formula, symmetry, functional, result
gadolinium orthoniobate, "I4₁/a, no. 88", r2SCAN meta-GGA, average spin moment per Gd atom including induced moments 7 μ_B
Sr₂CoMnO₆, "I4/mmm, no. 139", r2SCAN meta-GGA, average spin moment per Co atom including induced moments 4.3 μ_B; average spin moment per Mn atom including induced moments 3.3 μ_B
La₂NiSnO₆, "P2₁/c, no. 14", r²SCAN+U, average spin moment per Ni atom including induced moments 2 μ_B
Mn2Pt2O7, Fd-3m, r2SCAN meta-GGA, average spin moment per Mn atom including induced moments 3.99 μ_B
RuIrO₄, "I4₁md, no. 109", r2SCAN meta-GGA, average spin moment per Ru atom including induced moments 0.57 μ_B
In₃CrS₆, "R3, no. 146", r2SCAN meta-GGA, average spin moment per Cr atom including induced moments 3 μ_B
LuRuO₄, "P2₁/c, no. 14", r2SCAN meta-GGA, average spin moment per Ru atom including induced moments 2.52 μ_B
SnMoF₆, "P-1, no. 2", r²SCAN+U, average spin moment per Mo atom including induced moments 2 μ_B
CoGa2O4, Imma, r²SCAN+U, average spin moment per Co atom including induced moments 3 μ_B
TlCr₄VS₈, "Cm, no. 8", r2SCAN meta-GGA, average spin moment per V atom including induced moments 2 μ_B
Zr₂VPt, "P4/mmm, no. 123", r2SCAN meta-GGA, average spin moment per V atom including induced moments 1.71 μ_B
Ti2TaZn6, P6/mmm, r2SCAN meta-GGA, average spin moment per Ti atom including induced moments 0.52 μ_B